| Compound | Space group | System | Theory | Remark | Result |
|---|---|---|---|---|---|
| clean Si(111)-2x2, adatom model | - | reaction Si(SiH3)4(g) → Si(SiH3)3* + SiH3* (dissociative adsorption; Si(SiH3)3 goes to the Si adatom and SiH3 to the Si rest atom) at an adatom and the nearest rest atom (bare Si and bare Si), in-plane supercell area 1.54 nm² | r2SCAN+rVV10 | - | Si-Si distance at the transition state (a bond that the reaction forms, shorter of two) 2.67 Å; Si-Si distance at the transition state (a bond that the reaction forms, longer of two) 3.06 Å; Si-Si distance at the transition state (a bond that the reaction breaks) 2.45 Å; lower bound on the transition state's imaginary frequency 69 cm-1 |
| H3O⁺-assisted Si–O bond cleavage by H3PO4 in the low-k organosilicate cluster model Si(CH3)3-OSiH3 in aqueous solution | - | direct mechanism with no adduct intermediate, 3 additional explicit waters, preformed etchant complex at 1 mol/L | ωB97M-V/SMD//B3LYP-D4 | this method missed its lab check | gas-phase electronic part of the Gibbs energy barrier at 25 °C 19.5 kJ/mol; continuum solvation part of the Gibbs energy barrier at 25 °C 4.1 kJ/mol; zero-point part of the Gibbs energy barrier at 25 °C 11.8 kJ/mol; thermal enthalpy part of the Gibbs energy barrier at 25 °C -0.5 kJ/mol |
| acid-mediated hydrolysis of the silicon–bromine bond by aqueous H3O⁺ on a halogen-etched silicon surface modeled as a Si(SiH3)3–Br cluster | - | with 4 extra explicit water molecules and 1 M etchant, via an associative route | ωB97M-V/SMD//B3LYP-D4 | this method missed its lab check; no saddle was found, so a constrained structure stands in for it; probably too high, as the hydronium must stay beside the bond | electronic energy of the first transition state relative to the separated reactants (Si-O forms) -17.8 kJ/mol |
| gas-phase ligand-exchange reaction TaH3Cl2 + BH3 → TaH4Cl + BH2Cl | - | - | ωB97M-V//ωB97X-D3(BJ) | not checked against measurements | reaction enthalpy at 298 K 104.0 kJ/mol; Gibbs energy of reaction at 100 °C and 1 bar 96.4 kJ/mol; Gibbs energy of reaction at 200 °C and 1 bar 94.3 kJ/mol; Gibbs energy of reaction at 300 °C and 1 bar 92.1 kJ/mol; Gibbs energy of reaction at 400 °C and 1 bar 89.8 kJ/mol |
| N2 Ta1 Ti1 | I41/amd | bound H–vacancy pair, with the vacancy on the Ti site,, H (1 N neighbours), off-lattice host N, energy incl. vacancy formation, μ_H referenced to H2 gas, μ_Ti to pure Ti | RPBE on rescaled r2SCAN geometries | not checked against measurements; the real crystal is probably full of vacancies, unlike this ideal one | solution energy (without zero-point energy) 2.16 eV; solution energy (with zero-point energy from r2SCAN) 2.37 eV |
| surface reaction Al(N(CH3)2)3(a) → Al(N(CH3)2)2(a) + N(CH3)2(a) on Al/Ni-terminated NiAl(110) with a preadsorbed CH2CHCH2 density of 3.0 nm⁻² | - | slab cell with a surface area of 1.64 nm² | rev-vdW-DF2 | this method missed its lab check on clean surfaces' barriers; the layer rearranges into a higher form than its reference, and a lower one may exist | activation barrier from the adsorbed reactant 0.94 eV; energy of the transition state relative to the gas-phase reactant -0.84 eV; energy of the transition state less that on the clean surface, both relative to the gas 1.04 eV |
| amorphous 1:3:6 indium-gallium-zinc oxide | - | O atom (bonded to 1 Ga and 3 Zn; 2.59 Å from the defect) at an O vacancy with one H 2.3 Å away (charge -1; as H on metal; the missing O was bonded to 1 Ga and 3 Zn; the metals nearest to the vacant site are Ga at 1.5 Å, Zn at 1.7 Å, Zn at 1.7 Å, Zn at 2.6 Å and In at 3.4 Å) | r2SCAN | such values missed their lab check; a learned potential made the glass; metals trap two of the electrons, and in HSE06 such forms are almost never as stable as charge +1 | quadrupole coupling C_Q of ¹⁷O -2.53 MHz; field-gradient asymmetry η 0.35 |
| isolated Ti_ad on Mo(110) (biaxial tension, ε = 3%) | - | - | RPBE | not checked against measurements | hopping diffusion barrier in the easiest direction 0.318 eV |
| amorphous Ga-Zn oxide (Ga:Zn = 2:1) | - | O atom (bonded to 2 Ga and 1 Zn; 2.83 Å from the defect) at interstitial H (charge -1; as H on metal; nearest metals Ga at 1.6 Å, Ga at 2.7 Å, Zn at 3.0 Å, Zn at 3.0 Å and Ga at 3.1 Å) | HSE06 on r2SCAN geometries | such values missed their lab check; a learned potential made the glass; usually not the lowest form at this charge | quadrupole coupling C_Q of ¹⁷O 5.65 MHz |
| InGaZnO4 quenched into the amorphous state at 3 K ps⁻¹ | - | O atom (bonded to 2 In and 2 Zn; 3.73 Å from the defect) at an O vacancy with one H 2.2 Å away (charge -1; as H on metal; the missing O was bonded to 2 Ga and 1 Zn; the metals nearest to the vacant site are Ga at 1.6 Å, Ga at 1.6 Å, Zn at 2.1 Å, Ga at 3.2 Å and Zn at 3.4 Å) | LAK on r2SCAN geometries | such values missed their lab check; a learned potential made the glass; metals trap two of the electrons, and in HSE06 such forms are almost never as stable as charge +1 | quadrupole coupling C_Q of ¹⁷O -1.45 MHz |
| a-InZnO (In:Zn = 1:5) | - | O atom (bonded to 1 In and 3 Zn at 1.97 to 2.13 Å) (the higher in coupling of 2 such), pristine structure from quench run 6 | r2SCAN | such values missed their lab check; a learned potential made the glass | quadrupole coupling C_Q of ¹⁷O 2.27 MHz; field-gradient asymmetry η 0.44 |
| clean (-111) face of ZrO2 in the monoclinic phase | - | surface Zr atom (bonded to 6 O, and to N of the adsorbate; 0.8 Å below the adsorbate-free surface's top heavy atom; one of 2 alike) beside intact adsorbed Zr(NEtMe)4, 0.75 nm⁻² coverage | r2SCAN ΔSCF on r2SCAN+rVV10 geometries | its lab check passed, but had no case like this; less sure for a transition metal in a compound | core-level Zr 3d5/2 binding-energy shift (relative to the substrate's own line) -0.30 eV; initial-state part of the Zr 3d5/2 shift (relative to the substrate's own line) -0.23 eV; final-state (screening) part of the Zr 3d5/2 shift (relative to the substrate's own line) -0.07 eV |